Crystal	Space group	Case	Functional	Remark	a-axis κ_ph within one 100 nm crystallite [W/m·K]	κ_L ∥ b (within one 100 nm grain) [W/m·K]	Intragranular κ_lat along the c axis (grain size 100 nm) [W/m·K]
Ba2Ca2Cu3HgO8	P4/mmm	at 300 K	r²SCAN	-	4.0	4.0	1.1
tetragonal tin fluoride (SnF4)	I41/a, no. 88	at 600 K	r²SCAN	-	1.7	1.7	2.6
tetragonal barium manganese tantalum oxide (Ba2MnTaO6)	I4/mmm, no. 139	at 300 K	r²SCAN+U	-	5.1	5.1	4.0
trigonal strontium hafnium tungsten oxide (SrHfWO6)	P-31c, no. 163	at 600 K	r²SCAN	-	2.0	2.0	1.2
orthorhombic barium calcium zinc antimonide (BaCaZnSb2)	Cmc21, no. 36	at 300 K	r²SCAN+rVV10	-	1.9	1.3	1.2
tetragonal La2Zr2O5Se2	I4/mmm, no. 139	at 600 K	r²SCAN	-	3.5	3.5	1.1
tetragonal BaInGeF	P4/nmm, no. 129	at 300 K	r²SCAN+rVV10	metallic, and in good metals electrons carry most of the heat; the lattice part leaves out scattering by electrons, so may be too high	2.7	2.7	1.4
monoclinic lanthanum yttrium scandium oxide (La2YScO6)	P21/c, no. 14	at 300 K	r²SCAN	-	2.0	1.9	2.0
Sr2YFe3O8	P4/mmm	at 300 K	r²SCAN+U	-	4.0	4.0	2.4
monoclinic manganese zirconium selenide (MnZrSe3)	C2/m, no. 12	at 300 K	r²SCAN	-	1.1	0.76	0.98
triclinic lanthanum iron gallium oxide (La4FeGa3O12)	P-1, no. 2	at 600 K	r²SCAN+U	-	2.3	2.2	2.0
monoclinic manganese platinum selenide (Mn2PtSe6)	C2/m, no. 12	at 600 K	r²SCAN+rVV10	-	2.8	9.7	2.1
Ba3YScS6	R-3c	at 600 K	r²SCAN+rVV10	-	0.82	0.82	1.4
orthorhombic gadolinium zirconium oxide (Gd2ZrO5)	Cmcm, no. 63	at 600 K	r²SCAN	-	3.8	2.4	3.6
monoclinic Ga2Se2S	Cc, no. 9	at 600 K	r²SCAN	-	1.1	0.97	1.6
FeV2O6	C2/m	at 300 K	r²SCAN+U	-	3.1	6.1	3.0